Within r2SCAN meta-GGA, a Zn atom (bonded to 4 O; to 5 O without the defect; 3.58 Å from the defect) at interstitial H (charge +1; as a hydroxyl; nearest metals Ga at 2.5 Å, In at 2.7 Å, In at 2.7 Å, In at 2.8 Å and Zn at 3.1 Å) in low-density a-InGaZnO4 (ρ = 5.53 g/cm³) (remark: such values missed their lab check; a learned potential made the glass) is found to have a C_Q(⁶⁷Zn) of -18.5 MHz and a ηQ of 0.55.